DFT results

Q: What does r²SCAN+rVV10//rev-vdW-DF2 give for CH adsorbed on the Si-terminated C54 TiSi₂(111) surface (remark: the same calculation in rev-vdW-DF2 missed its lab check)?
A: The formation energy ΔEf with respect to gaseous CH₄ and H₂ is 1.23 eV.

Task: estimate the scalar-relativistic CCSD(T) result for the krypton–rhodium neutral-atom pair in isolation (lowest-energy electronic solution found, vs. two non-interacting atoms) (remark: not checked against measurements).
Answer: interaction energy ΔE_int at 1.1 Å 118.0 eV, interaction energy ΔE_int at 1.2 Å 75.07 eV, interaction energy ΔE_int at 1.3 Å 48.28 eV, interaction energy ΔE_int at 1.4 Å 31.27 eV, interaction energy ΔE_int at 1.5 Å 20.28 eV and interaction energy ΔE_int at 1.6 Å 13.10 eV

Q: What does rev-vdW-DF2 give for adsorbed CO₂ on Ru(101̄5) with preadsorbed O at 8.9 atoms/nm² (slab cell with a surface area of 1.35 nm²) (remark: this method missed its lab check on clean surfaces; the search may have missed a lower arrangement of the layer; it binds differently on the clean surface)?
A: The change in adsorption energy relative to the clean surface (positive = weaker binding) is 0.85 eV.

Task: estimate the HSE06 (partly with r²SCAN force constants) + T-matrix result for Y_{C} in diamond (carbon) (neutral charge state with 1 unpaired electron) (remark: not checked against measurements; leaves out scattering by the defect's spin or reorientation; from a small supercell, whose images affect the defect strongly; rough, as an atom is too loosely held to be harmonic).
Answer: resonance frequency for phonon scattering 1.5 THz

Task: estimate the harmonic transition-state theory on RPBE//rev-vdW-DF2 result for bond cleavage in N₂H₄* to yield NH₂NH* and H* on Rh(111) with an acetylacetonate adlayer of 1.3 ligands nm⁻² (1.57 nm² cell, acac: acetylacetonate).
Answer: decadic logarithm of the forward rate coefficient in s⁻¹ at 200 °C 4.7, decadic logarithm of the forward rate coefficient in s⁻¹ at 300 °C 6.1, decadic logarithm of the forward rate coefficient in s⁻¹ at 400 °C 7.2 and log10 of the reverse rate constant in s⁻¹ at 300 °C, per site at unit coverages 3.8

Q: What does r²SCAN+rVV10 with PBEsol's Born charges and ε∞ give for a coherent rutile TiO₂/SiO₂ multilayer with periodic (001) stacking (1 and 3 cation planes in turn, stress-free, space group Cmmm, the ideal rutile cell's axes a ≤ b, single domain at 0 K and fixed strain) (remark: this method missed its lab check; undoped rutile TiO2 comes out much too soft)?
A: The lowest principal static dielectric constant is 16.1, the middle eigenvalue of ε_static is 20.4 and the max. principal static k-value is 28.5.

Q: What does DFT (LDA) give for gadolinium and tantalum co-doped tetragonal-phase ZrO₂ (P42/nmc), at 3.12% and 3.12% of cation sites, respectively (stress-free, Zr₃₀GdTaO₆₄ SQS supercell, one configuration) (remark: not checked against measurements; 4f levels left out)?
A: The calculated band gap Eg (counting any defect levels) is 3.90 eV.

Task: estimate the DFT-PBEsol result for L12 TaRh₃ (remark: not checked against measurements).
Answer: λep 0.225, electron–phonon transport coupling parameter 0.229 and logarithmic average phonon frequency ω_log 21.3 meV

Task: estimate the DD-PBE0 on HSE06 geometries result for the Va_{Hf}–Si_{Hf} center in m-hafnium(IV) oxide (charge -3, spin 1/2, about C1 symmetry, nucleus: Hf with 7 O at 2.03 to 2.23 Å, 2.11 Å from the atom with the most spin) (remark: the isotropic part lacks core polarization).
Answer: isotropic hyperfine coupling constant of ¹⁷⁷Hf -25.1 MHz and axial part (A∥ − A_iso)/2 of the ¹⁷⁷Hf hyperfine tensor -0.58 MHz

Q: What does ωB97M-V/C-PCM//B3LYP-D4 give for the aqueous cleavage of the Nb-N bond of NbO(OH)2-NHNbO(OH)2 (a cluster model of the oxidised surface of a nitride of Nb) by HCl (3 further explicit waters, etchant at 1 mol/L, its parts already together, a path on which the metal first binds the new group) (remark: this method missed its lab check; includes the metal's uptake of water; the metal may hold too few waters; forms with a further bridge, which can be much lower, were left out)?
A: The G(reactant complex) − G(separated reactants) at 25 °C is -98.2 kJ/mol, the ΔG of TS1 for Nb-Cl bond formation at 25 °C with respect to the separate reactants is -80.2 kJ/mol, the intermediate free energy referenced to the free reactants (bond not yet broken, entering group other than water bonded to the metal, 25 °C) is -106.1 kJ/mol and the relative free energy of the product complex (PC) at 25 °C, with the sum of the isolated reactants set to zero is -139.0 kJ/mol.

Task: estimate the transition-state theory on r²SCAN+rVV10 result for the reaction Ru(tmm)(CO)3 → Ru(tmm)(CO)2* + CO (Ru(tmm)(CO)3 = tricarbonyl(trimethylenemethane)ruthenium) at a full inhibitor layer of acetic acid (bound by AcOH + OH* → C2H3O2* + H2O; 3.8 per nm²), less one molecule per cell, on native-oxide model for ruthenium consisting of a disordered RuO₂ layer on Ru(0001) with 3.8 OH per square nanometre (A = 1.57 nm², P = 10 Pa) (remark: not checked against measurements; from a constrained structure, not a true saddle; one patch of a glass that a learned potential made; the reference layer relaxed to a lower form; the true top may be higher; with estimated vibrations).
Answer: log10 of net reaction events per site per second at 150 °C, disregarding competing reactions -7.6, log10 of net reaction events per site per second at 250 °C, disregarding competing reactions -6.3 and log10 of net reaction events per site per second at 350 °C, disregarding competing reactions -5.4

Task: estimate the ωB97M-V//ωB97X-D3(BJ) result for the gas-phase dissociation Se(CF3)Cl⁺ → SeCl + CF3⁺ (remark: not checked against measurements).
Answer: energy of dissociation at 0 K 1.82 eV